Formula & Symmetry & System & Functional & Remark & Result \\
\hline
WAlO4 & C2/m & +2.4% biaxial strain in the (001) plane, other dimensions held & PBEsol & doubtful & directionally averaged hole effective mass (harmonic mean) 5.790 m_0 \\
TiCuB & P-3m1 & +3% biaxial strain in the (0001) plane & PBEsol & - & total energy per atom referenced to zero strain 18.84 meV atom⁻¹; half-trace of the in-plane stress tensor (compression negative) 8.581 GPa \\
C$_{10}$H$_2$F$_4$O$_2$S & P$\bar{1}$, no. 2 & - & rVV10 & - & minimum optical phonon frequency ω$_{min}$ at the Γ point (imaginary modes negative) 48.09 cm⁻¹ \\
Tl$_2$LiMnH$_6$ & P$\bar{3}$m1, no. 164 & - & PET-OMat-S (machine-learned potential) & doubtful: it relaxed to a cell whose proportions differ from the given one's by over 8% & G$_{VRH}$ 7.52 GPa; Young's modulus E in the Hill approximation 19.55 GPa; elastic constant C$_{11}$ 28.90 GPa; elastic constant C$_{12}$ 14.83 GPa; elastic constant C$_{13}$ 2.44 GPa; elastic constant C$_{33}$ 50.01 GPa \\